DFT results

compound & symmetry & method & remark & formation energy per atom [eV/atom] \\
\hline
TaV2N3 & P4/mmm & MACE-MPA-0 (machine-learned potential) & - & -0.7 \\
TaNi$_2$In & Fm-3m, #225 & r2SCAN+rVV10 & - & -0.2 \\
Ba$_2$Au$_2$SnAs & P-6m2, #187 & AM05 & - & -0.8 \\
LaIr$_3$Pt$_2$ & P6/mmm, #191 & DFT (r2SCAN) & - & -0.6 \\
Ba$_3$SrO$_4$ & Cmmm, #65 & DFT (LDA) & - & -2.9 \\
WPt$_2$ & I4/mmm, #139 & DFT (LDA) & - & -0.2 \\
PdPtH6 & R-3 & DFT (PBEsol) & - & 0.0 \\
ZnCd3SeS2Te & Cm & DFT (PBEsol) & - & -0.5 \\
IrPtCu2Al4 & Cmm2 & hybrid DFT (HSE06) & doubtful: it includes the strain energy of another functional's geometry & -0.7 \\
Zr$_3$Ti$_3$Ge$_2$Sb & P-62m, #189 & hybrid DFT (HSE06) & - & -0.8 \\
Ti$_6$ZnGa & Pm-3, #200 & DFT (r2SCAN) & - & -0.2 \\
TaNb$_3$C$_2$As$_2$ & P3m1, #156 & hybrid DFT (HSE06) & - & -0.8 \\